At the PBE level, Na2BrCl (space group P4/mmm) shows a calculated density of 2.656 g/cm3, a mean nearest-neighbour (NN) spacing of 2.930 Å, a mean nearest-neighbour (NN) distance of chlorine for a coordination number of 6 of 2.933 Å and a mean nearest-neighbour (NN) distance of bromine for a coordination number of 6 of 2.933 Å. At the PBE level, Cd₄ZnMgO₆ (space group P3m1) shows a calculated density of 5.740 g/cm3, a mean nearest-neighbour (NN) spacing of 2.102 Å, a lattice parameter a of 3.507 Å, a lattice parameter c of 17.25 Å, a mean nearest-neighbour (NN) distance of zinc for a coordination number of 4 of 2.063 Å and a mean nearest-neighbour (NN) distance of cadmium for a coordination number of 4 of 2.200 Å. According to PBEsol, Ge₃SnSi₂N₈ (space group Pm) has a calculated density of 4.799 g/cm3, a mean nearest-neighbour (NN) spacing of 1.806 Å, a lattice parameter a of 8.072 Å, a cell parameter along the b axis of 3.086 Å, a lattice parameter c of 8.072 Å and a conventional unit cell angle β of 119.7 degrees. According to PBEsol, CaBrCl (space group P2/m) (remark: doubtful: the cell's symmetry or starting geometry may have kept it from a lower structure) has a calculated density of 2.853 g/cm3, a lattice parameter a of 6.538 Å, a cell parameter along the b axis of 4.225 Å and a lattice parameter c of 6.568 Å. At the PBEsol level, Al₂Ga₄InYN₈ (space group Cm) shows a calculated density of 5.465 g/cm3, a mean nearest-neighbour (NN) spacing of 1.940 Å, a lattice parameter a of 10.53 Å, a cell parameter along the b axis of 6.504 Å, a lattice parameter c of 7.756 Å and a conventional unit cell angle β of 132.1 degrees. According to PBEsol, rock-salt ZnO (space group Fm-3m) has a calculated density of 6.922 g/cm3, a mean nearest-neighbour (NN) spacing of 2.137 Å and a mean nearest-neighbour (NN) distance of zinc for a coordination number of 6 of 2.137 Å. Experiment gives it a density of 6.91 g/cm³ (rock salt). According to r2SCAN, Ga4Al2P3N3 (space group C222) has a calculated density of 4.287 g/cm3, a mean nearest-neighbour (NN) spacing of 2.051 Å, a lattice parameter a of 4.972 Å, a cell parameter along the b axis of 14.64 Å, a lattice parameter c of 4.976 Å and a mean nearest-neighbour (NN) distance of nitrogen for a coordination number of 4 of 1.991 Å. At the PBEsol level, Te₅Se₃ (space group I4/mmm) shows a calculated density of 6.582 g/cm3, a mean nearest-neighbour (NN) spacing of 2.961 Å, a lattice parameter a of 8.454 Å, a lattice parameter c of 6.178 Å, a mean nearest-neighbour (NN) distance of tellurium for a coordination number of 6 of 3.030 Å and a mean nearest-neighbour (NN) distance of selenium for a coordination number of 6 of 3.010 Å.